Computed values

Q: What does HSE06 on r2SCAN geometries give for GaAs (F-43m) with Al on 3.12% of the Ga sites (6.9×10²⁰ cm⁻³) (periodic array of neutral dopants, at the undoped r2SCAN lattice, no spin-orbit coupling) (remark: this method missed its lab check)?
A: The calculated change in the band gap on doping (between the host-like band edges) is 0.041 eV.

Task: estimate the DFT-r2SCAN result for GaAlAs2 in the P-4m2 structure with 12.5% Zn occupancy of the Ga sublattice (1.4×10²¹ cm⁻³) (periodically doped ordered alloy, neutral impurities, r2SCAN cell parameters from before doping, excluding SOC) (remark: the same calculation in HSE06 missed its lab check).
Answer: calculated change in the band gap on doping (between the host-like band edges) 0.041 eV

Q: What does HSE06 on r2SCAN+rVV10 geometries give for 2H-phase MoS2 (P63/mmc) with 2.08% Sb-for-S substitution (dopant concentration 7.7×10²⁰ cm⁻³) (bulk layered compound, periodic impurities in the neutral charge state, lattice vectors from r2SCAN+rVV10 before doping, SOC off) (remark: this method missed its lab check; its carriers are neither clearly free nor bound)?
A: The calculated change in the band gap on doping (between the host-like band edges) is -0.120 eV.

Task: estimate the TASK on r2SCAN geometries result for BP (F-43m) with S on 3.12% of the P sites (1.3×10²¹ cm⁻³) (periodic array of neutral dopants, at the undoped r2SCAN lattice, no spin-orbit coupling) (remark: the same calculation in HSE06 missed its lab check).
Answer: calculated change in the band gap on doping (between the host-like band edges) -0.008 eV

Q: What does LAK on r2SCAN geometries give for Sr-substituted InGaZnO4 (R3m, 11.1% of the Zn sublattice, 1.4×10²¹ cm⁻³) (layered Ga/Zn ordering, periodically repeated neutral impurities, r2SCAN lattice of the pure host crystal, spin-orbit coupling not included) (remark: the same calculation in HSE06 missed its lab check)?
A: The calculated change in the band gap on doping (between the host-like band edges) is 0.155 eV.

Q: What does TASK on r2SCAN+rVV10 geometries give for 2H-WS2 (P63/mmc) with Tc on 4.17% of the W sites (7.7×10²⁰ cm⁻³) (bulk layered crystal, periodic array of neutral dopants, at the undoped r2SCAN+rVV10 lattice, site symmetry mm2, no spin-orbit coupling) (remark: not checked against measurements; another form is close in energy, and other methods may prefer it; other states lie between the host-like edges)?
A: The calculated change in the band gap on doping (between the host-like band edges) is 0.041 eV.

Task: estimate the DFT-r2SCAN result for InAlP2:Be (P-4m2, [Be] = 3.4×10²⁰ cm⁻³, 3.12% of In sites) (periodically doped ordered alloy, neutral impurities, r2SCAN cell parameters from before doping, excluding SOC) (remark: the same calculation in HSE06 missed its lab check).
Answer: calculated change in the band gap on doping (between the host-like band edges) 0.004 eV

Q: What does DFT-r2SCAN give for rutile GeO2 (P42/mnm) with Cl on 1.04% of the O sites (7.5×10²⁰ cm⁻³) (periodic array of neutral dopants, at the undoped r2SCAN lattice, no spin-orbit coupling) (remark: the same calculation in HSE06 missed its lab check)?
A: The calculated change in the band gap on doping (between the host-like band edges) is -0.008 eV.